r2SCAN run on 3C-SiC [F-43m, #216], Se dopant on a C site, lowest-energy configuration for each charge state (remark: not checked against measurements) finished: defect relaxation volume in charge state +2 at EF = E_VBM = 13.7 Å³, defect relaxation volume in charge state +2 at EF = E_CBM = 12.8 Å³, rate of change of the formation energy with equibiaxial tensile strain in (001), charge +2, Fermi level at the top of the valence band = -263 meV/%, strain sensitivity of the charged-state formation energy at the VBM, q = +2, uniaxial tensile stress along [110], signed per unit tensile strain = -139 meV/%